DFT results

At the DFT (PBEsol) level, monoclinic AgCuCe₂O₂S₂ (P2₁/m) (superlattice with a 2 + 2 repeat) shows a total magnetic moment per atom of 0.19 μB/atom. At the HISS level, Ni4In3Sn3 (P2/c) (2 + 2 superlattice) shows a computed bandgap of 0.00 eV. At the PET-OMat-S (machine-learned potential) level, orthorhombic intermetallic NbAlCo₄ (Pmma) (superlattice with a 2 + 2 repeat) shows a ΔH_f of -0.18 eV/atom. At the DFT-LDA level, 2H-niobium disulphide shows an electronic density of states near the Fermi level (within about 0.4 eV) of 0.719 states/eV per atom. At the BEEF-vdW level, orthorhombic intermetallic Mn₂Ir₅Rh₅ (Pmmm) (superlattice with a 1 + 1 repeat) (remark: doubtful: it includes the strain energy of another functional's geometry) shows a ΔH_f of -0.08 eV/atom. According to SCAN0, orthorhombic ZnCdCa₂Se₂S₂ (Pmm2) (superlattice with a 1 + 1 repeat) has a computed bandgap of 3.52 eV. According to DFT (PBEsol), VCrPt2 (P4/mmm) (2 + 2 superlattice) has a density of 15.15 g/cm3, a mean nearest-neighbour (NN) spacing of 2.650 Å, a cell length a of 2.650 Å, a cell length c of 15.40 Å, a mean separation ⟨d⟩ between vanadium and its 12 closest neighbors of 2.690 Å and a mean separation ⟨d⟩ between chromium and its 12 closest neighbors of 2.659 Å. At the DFT (PBEsol) level, K2InCuCl6 (Fm-3m) shows a cell volume per atom of 24.6 Å3/atom. According to r2SCAN+D3(BJ), tetragonal niobium sulfide Nb₂S (P4/nmm) has a density of 7.139 g/cm3, a mean nearest-neighbour (NN) spacing of 2.564 Å, a cell length a of 3.330 Å, a cell length c of 9.139 Å and a mean separation ⟨d⟩ between niobium and its 4 closest neighbors of 2.647 Å. According to r2SCAN meta-GGA, monoclinic Hg₂CuBSe₂S₂ (C2) (superlattice with a 1 + 1 repeat) has a ΔH_f of -0.26 eV/atom. According to DFT (PBEsol), orthorhombic intermetallic AuCuCoSn (Pmmm) has a polycrystalline transverse sound velocity of 2.021 km s⁻¹ and a Debye temperature derived from elastic moduli of 277.3 K. According to DFT (PBEsol), orthorhombic intermetallic Ta₅V₅Cu₂ (Pmmm) (superlattice with a 1 + 1 repeat) has a cell volume per atom of 14.9 Å3/atom. According to rVV10, trigonal NbHfS₂Te₂ (P3m1) has an electronic density of states near the Fermi level (within about 0.4 eV) of 0.517 states/eV per atom, a Hill shear modulus of 21.34 GPa, a Young's modulus (Voigt–Reuss–Hill average) of 53.12 GPa, an elastic tensor component C11 of 94.99 GPa, an elastic tensor component C12 of 20.52 GPa and an elastic tensor component C13 of 13.73 GPa. According to rMS-RPBEl, cubic manganese vanadium silicide Mn₂VSi (F-43m) has a total magnetic moment per atom of 1.23 μB/atom. At the r2SCAN meta-GGA level, orthorhombic intermetallic Mg₄La₆GaSn (Cmmm) (superlattice with a 2 + 2 repeat) shows a cell volume per atom of 30.5 Å3/atom. At the DFT (PBEsol) level, tetragonal Mg₂Ca₆CN (P4/mmm) (superlattice with a 1 + 1 repeat) shows an electronic density of states near the Fermi level (within about 0.4 eV) of 0.863 states/eV per atom, a Hill shear modulus of 25.36 GPa, a Young's modulus (Voigt–Reuss–Hill average) of 63.33 GPa, a Poisson's ratio from the Hill-averaged bulk and shear moduli of 0.248, a longitudinal sound velocity v_l (polycrystalline) of 6.071 km s⁻¹ and a polycrystalline transverse sound velocity of 3.512 km s⁻¹.